adsorbed CF2 on the Si0.5Ge0.5(100)-2×1 surface with singly H-terminated dimers (one H per dimer atom), coverage 0.82 per nm², intact; r²SCAN+rVV10 (remark: one random arrangement of the alloy; at best metastable, as a reacted form is lower in r2SCAN+rVV10); min. nonbonded d(C···Ge), C in adsorbate, Ge in surface 3.40 Å; largest Δd(C-F) on adsorption -0.001 Å